## α-Zr [P63/mmc, #194]
vdW-DF2 results
DOS within ~0.2 eV of EF: 1.066 states/eV per atom

## Ga2Cu intermetallic [P4/mmm, #123]
DFT-PBE results
DOS within ~0.2 eV of EF: 0.352 states/eV per atom
avg. Fermi velocity vF: 10.68 10⁵ m/s

## C49 TiSi2 [Cmcm, #63], [010] axis strained by -3%, remaining dimensions unchanged
DFT-PBEsol results
DOS within ~0.2 eV of EF: 0.267 states/eV per atom

## C1 N1 Nb2 [R-3m, #166], +1% (10-10) biaxial strain
DFT-r2SCAN results
DOS within ~0.2 eV of EF: 0.290 states/eV per atom
avg. Fermi velocity vF: 7.653 10⁵ m/s

## B2 RuAl, +1.5% (111) biaxial strain
AM05 results
DOS within ~0.2 eV of EF: 0.798 states/eV per atom
avg. Fermi velocity vF: 5.529 10⁵ m/s
strain energy: 8.387 meV per atom
avg. in-plane stress (+ = tension): 6.512 GPa

## CoRhAl2 intermetallic [P4/mmm, #123]
DFT (LDA) results
DOS within ~0.2 eV of EF: 0.342 states/eV per atom
avg. Fermi velocity vF: 4.003 10⁵ m/s

## tin lead germanide (SnPb4Ge5) [I-4, #82]
rSCAN results
DOS within ~0.2 eV of EF: 0.108 states/eV per atom

## C3 Nb2 Si1 Ta2 [R3m, #160], ε_[0001] = +0.75%, uniaxial
DFT-r2SCAN results
DOS within ~0.2 eV of EF: 0.493 states/eV per atom

## cubic CaVO3, at 12 GPa
DFT-r2SCAN results
DOS within ~0.2 eV of EF: 0.304 states/eV per atom
spin polarization around the Fermi energy: 40.08 %

## PtNiSi [F-43m]
WC results
DOS within ~0.2 eV of EF: 0.532 states/eV per atom
avg. Fermi velocity vF: 5.494 10⁵ m/s

## LaGa2 intermetallic [P6/mmm, #191]
TPSS results
DOS within ~0.2 eV of EF: 0.529 states/eV per atom
avg. Fermi velocity vF: 4.852 10⁵ m/s

## Pd2CoNi intermetallic [P3m1, #156]
DFT-PBEsol results
DOS within ~0.2 eV of EF: 1.190 states/eV per atom
avg. Fermi velocity vF: 2.911 10⁵ m/s
spin polarization around the Fermi energy: -67.69 %
largest local magnetic moment (spin contribution): 1.994 μB